First-principles data

r2SCAN with half a core hole gives an O atom (neighbours Zn at 1.86 Å (which has 3 O), Ga at 1.92 Å (4 O), Zn at 2.14 Å (5 O), In at 2.27 Å (5 O); 3.47 Å from the defect) at an O vacancy (charge +2; the missing O was bonded to 1 In and 2 Zn; nearest metals Zn at 2.6 Å, Zn at 2.7 Å, In at 3.1 Å, Zn at 3.5 Å and Ga at 3.6 Å) in InGaZnO4 (amorphous, quench rate = 270 K/ps) (1 eV broadening, energy scale calibrated to ZnO's measured peak) (remark: not checked against measurements; a learned potential made the glass; includes a lasting rearrangement of the glass) an O K-edge absorption intensity at the top of peak 1 of 5 (as a cross section) of 0.98 Mb, a σ_peak (O K-edge, 2nd of 5 peaks) of 1.01 Mb, an O K-edge XANES intensity at the top of peak 3 of 5 (as a cross section) of 1.13 Mb, a σ_peak (O K-edge, peak 4 of 5) of 0.81 Mb and a σ_peak (O K-edge, peak 5 of 5) of 0.45 Mb. r2SCAN with a full core hole gives the mean spectrum of 8 random O atoms in In-Ga-Zn oxide (amorphous, 5:1:6 metal atomic ratio) (defect-free, quenched sample 5, 1 eV broadening, energy scale calibrated to ZnO's measured peak) (remark: not checked against measurements; a learned potential made the glass) an O K-edge absorption intensity at the top of peak 1 of 2 (as a cross section) of 0.83 Mb and a σ_peak (O K-edge, 2nd of 2 peaks) of 0.77 Mb. r2SCAN with a full core hole predicts that an O atom (neighbours Ga at 1.99 Å (which has 5 O), In at 2.10 Å (5 O), In at 2.16 Å (5 O), In at 2.48 Å (6 O)) in In-Ga-Zn oxide (amorphous, 10:1:1 metal atomic ratio) (defect-free, quenched sample 6, 1 eV broadening, energy scale calibrated to ZnO's measured peak) (remark: not checked against measurements; a learned potential made the glass) has an O K-edge absorption intensity at the top of peak 1 of 2 (as a cross section) of 1.14 Mb and a σ_peak (O K-edge, 2nd of 2 peaks) of 0.94 Mb. LAK with a full core hole on r2SCAN geometries predicts that an O atom (neighbours Ga at 1.77 Å (which has 4 O), Ga at 1.80 Å (4 O); 2.2 Å from the defect) at an O vacancy (charge +2; the missing O was bonded to 1 In and 2 Ga; nearest metals Ga at 2.0 Å, In at 2.4 Å, Ga at 2.5 Å, Ga at 3.4 Å and Ga at 3.7 Å) in a-InGaO (In:Ga = 1:5) (1 eV broadening, energy scale calibrated to ZnO's measured peak) (remark: not checked against measurements; a learned potential made the glass; the structure isn't a minimum in HSE06; includes a lasting rearrangement of the glass) has an O K-edge absorption intensity at the top of peak 1 of 3 (as a cross section) of 0.97 Mb, a σ_peak (O K-edge, 2nd of 3 peaks) of 0.79 Mb and an O K-edge XANES intensity at the top of peak 3 of 3 (as a cross section) of 0.52 Mb.